First-principles data

wurtzite CoO(0001) with 5.7 bridging OH per nm² (a model of cobalt's native oxide), reaction Ru(EtCp)2 → C14H17Ru* + H* (by C-H scission, and then H2O leaves to the gas; Ru(EtCp)2 = bis(ethylcyclopentadienyl)ruthenium) at a full inhibitor layer of acetylacetone (enol) (bound by Hacac + OH* → C5H7O2* + H2O; 2.8 per nm²), 1.40 nm² cell, gas at 10 Pa | transition-state theory on HSE06-D3(BJ)//r²SCAN+rVV10 (remark: not checked against measurements; from a constrained structure, not a true saddle; other bonds change too; the highest top is that of the by-product's leaving; the true top may be higher; with estimated vibrations) | log10 of the site-normalised net rate (s⁻¹) at 150 °C, parallel reactions not considered -33.8 | log10 of the site-normalised net rate (s⁻¹) at 250 °C, parallel reactions not considered -27.6 | log10 of the site-normalised net rate (s⁻¹) at 350 °C, parallel reactions not considered -23.3
polar orthorhombic (Pca21) ZrO2 with Er on 6.25% of the cation sites and compensating vacancies on 1.56% of the O sites, (001) film at -2% biaxial strain, one quasi-random Zr30Er2O63 cell | r²SCAN+rVV10 | average dynamical charge of Er, Born (transverse) 3.96 e | average dynamical charge of Zr, Born (transverse) 5.35 e | average dynamical charge of O, Born (transverse) -2.67 e
interstitial H in amorphous In2O3 | HSE06 (remark: a learned potential made the glass; not checked against measurements) | site-to-site standard deviation of the minimum single-hop proton migration barrier to another O, q = +1 0.20 eV
hexagonal GePd₂ (space group P-62m), r2SCAN-relaxed structure | LAK + Boltzmann transport with a constant relaxation time (remark: the same calculation in r2SCAN missed its lab check on Hall coefficients for a constant mean free path; the mean Hall coefficient's sign depends on the scattering that is assumed) | low-field Hall coefficient R_0 for H ∥ a at T = 295 K 1.98 ×10⁻¹⁰ m³/C | ordinary part of the weak-field Hall coefficient at 295 K for H//c (R_H < 0 if electron-like) -4.84 ×10⁻¹⁰ m³/C | direction-averaged ordinary low-field Hall coefficient R_H at 295 K (negative for electrons) -0.291 ×10⁻¹⁰ m³/C
bare Ge(100), with buckled dimers (p(2×2)), In atom (in C2H6In; bonded to 2 C, and to Ge of the surface) of reacted InMe3 (split into C2H6In (on Ge) and CH3 (on Ge)), coverage 0.78 per nm² | PBEsol ΔSCF on r²SCAN+rVV10 geometries (remark: its lab check passed, but had no case like this; its calibration, in a metal, may not carry over; other products may be lower) | In 3d5/2 core ionization energy (relative to the vacuum level of the surface with no adsorbate, calibrated using one experimental peak) 449.16 eV
a-HfO₂/a-InGaZnO₄ stack, O atom (bonded to 2 Ga at 1.84 to 1.88 Å and 1 In at 2.07 Å; 4.5 Å from the defect's centre; 4.3 Å into the amorphous InGaZnO4 from the interface) at an O vacancy (charge +2; 6.5 Å into the amorphous InGaZnO4 from the interface) in a stack | r²SCAN ΔSCF on HSE06 geometries (remark: atoms' shifts narrowly missed their lab check; one small model of the interface) | oxygen 1s binding energy minus its average over the interior of the amorphous InGaZnO₄ lacking the defect 0.54 eV
wurtzite beryllium monoxide, Li dopant on a Be site, defect charge -1, concentration 1e20 cm⁻³, carrier-phonon scattering not included | PBEsol (partly with r²SCAN force constants) + T-matrix and Boltzmann transport (remark: the same calculation in r2SCAN missed its lab check on dopants that give free carriers) | average mass-only phonon-defect scattering rate at 3 THz 0.0027 ns⁻¹ | average mass-only phonon-defect scattering rate at 4 THz 0.0086 ns⁻¹ | average mass-only phonon-defect scattering rate at 6 THz 0.044 ns⁻¹ | average mass-only phonon-defect scattering rate at 8 THz 0.15 ns⁻¹ | average mass-only phonon-defect scattering rate at 12 THz 1.1 ns⁻¹ | average mass-only phonon-defect scattering rate at 16 THz 0.98 ns⁻¹
diffusion of the Al self-interstitial along the coincidence interface of RhAl(110) with O-terminated α-quartz SiO2(0001), domain-matched at 10:6 surface unit cells, 0° twist, SiO₂ carrying strains of 0.9% and -1.1% | r2SCAN (remark: this method missed its lab check; an idealized interface) | defect segregation energy, E_seg, from the RhAl bulk to the boundary (negative for attraction) -10.39 eV
dissociation of an isolated WF₃Cl₃ molecule into WF₃Cl₂ and Cl⁻ upon capture of a free electron | PBE0-D3(BJ)//ωB97X-D3(BJ) (remark: not checked against measurements) | 0 K thermochemical limit for the reaction -0.84 eV
HfO₂:Ce (6.25 cat%) in the monoclinic P21/c phase, ε_xx = ε_yy = -1% referred to the polar phase's (111) plane, this phase's own lowest-energy orientation, one SQS realization, Hf₃₀Ce₂O₆₄ | r²SCAN+rVV10 (remark: the monoclinic phase is strongly distorted) | ECN of Ce 6.4 | average first-shell bond length of Ce 2.250 Å | ECN of Hf 6.3 | average first-shell bond length of Hf 2.114 Å | ECN of O 3.2 | average first-shell bond length of O 2.123 Å
amorphous InGaZnO₄ (a-InGaZnO₄), O atom (bonded to 2 In, 1 Ga and 1 Zn; 3.38 Å from the defect) at an O vacancy holding one H (charge +1; as H on metal; the missing O was bonded to 1 In, 1 Ga and 2 Zn; nearest metals Zn at 2.1 Å, Ga at 2.1 Å, In at 2.1 Å, Zn at 2.3 Å and Zn at 3.3 Å) | r2SCAN (remark: such values missed their lab check; a learned potential made the glass) | ¹⁷O quadrupolar coupling constant C_Q 3.35 MHz | EFG asymmetry parameter η 0.53
zinc blende GaN co-doped with 16.7% Be and 16.7% Sn on the cation sites, relaxed lattice parameters and positions (zero stress), one Ga₃₂Be₈Sn₈N₄₈ SQS, no configurational averaging | r²SCAN+rVV10 | ECN of Ga 4.0 | average first-shell bond length of Ga 1.947 Å | ECN of Sn 4.0 | average first-shell bond length of Sn 2.048 Å | ECN of Be 3.9 | average first-shell bond length of Be 1.815 Å